DFT results

Calculations on a surface Hf atom (bonded to 7 O; 1.9 Å below the surface's top heavy atom; one of 3 alike) of hydroxylated (-111) face of monoclinic-phase HfO2 bearing 2.3 terminal and 2.3 bridging OH groups per square nanometer with r2SCAN+rVV10 yield a minimum Hf–O bond length of 2.03 Å and a longest Hf-O bond distance of 2.33 Å.